DFT results

Within TM, Hf3Pd2CuZn3 in P-62m is found to have a density of states within about 0.4 eV of the Fermi level of 0.610 states/eV per atom.
Within vdW-DF-cx, Fe substituting for Rh in NbRhCo2 in P4/mmm (1 in 8) (remark: doubtful: it includes the strain energy of another functional's geometry) is found to have a substitution energy of 1.0 eV.
W substituting for Cr in V3Cr2 in I4/mmm (1 in 10) was studied in DFT-HSE06 (remark: doubtful: it includes the strain energy of another functional's geometry), where its substitution energy equals -0.6 eV.
A neutral Ir-site vacancy (site 1 of 3) in La2Ir4ZnGe3 in P-4m2 (30-atom host supercell) was studied in vdW-DF-C09, where its density of states within about 0.4 eV of the Fermi level equals 0.569 states/eV per atom.
Within DFT-r2SCAN, Sr2InGa3S8 in P222 is found to have an energy of formation of -1.3 eV/atom.
O-site N (site 2 of 3) in SrVP2O8 in C2/m (site fraction 1/24) was studied in DFT-r2SCAN (remark: doubtful: the cell isn't fully relaxed), where its substitution energy equals 5.3 eV.
Within DFT-HSE06, Nb2Fe(100) in I4/mmm (6.2 Å thin film) is found to have a calculated band gap of 0.0 eV.
Within DFT-PBEsol, Pb4SSe2Te(11-20) in R3m (4.3 Å thin film) is found to have a calculated band gap of 1.5 eV.
Within HSE06+D3(BJ), S-site P (site 1 of 3) in Ga4TeS3 in Cm (site fraction 1/12) is found to have a substitution energy of 2.0 eV.
V7Ru(100) in I4/mmm (4.2 Å thin film) was studied in vdW-DF2, where its density of states within about 0.2 eV of the Fermi level equals 1.690 states/eV per atom.
Within r2SCAN+SOC, the (110) surface of MgY2Se3 in I4/mmm (11.2 Å film) is found to have a density of states within about 0.2 eV of the Fermi level of 0.386 states/eV per atom.
tetragonal NaAlH4(101) (9.0 Å thin film) was studied in DFT-r2SCAN, where its electron affinity equals 0.7 eV.
Within DFT-HSE06, a neutral O interstitial in SnGe6STe6 in Cm (42-atom supercell, referenced to the pure elements) (remark: doubtful: it includes the strain energy of another functional's geometry) is found to have a defect formation energy of -0.5 eV.
Within DFT-PBEsol, K6Na6Bi3Sb in Cm is found to have a mean distance from Bi to its 11 nearest neighbours of 3.549 Å and a mean distance from Sb to its 11 nearest neighbours of 3.521 Å.
Ir substituting for Rh in MgRh2 in Fd-3m (1 in 16) was studied in DFT-HSE06, where its substitution energy equals 0.2 eV.
Hg2NbF6(10-10) in P-31m (17.3 Å thin film) was studied in r2SCAN+D3(BJ)-ATM, where its surface energy equals 0.3 J/m2.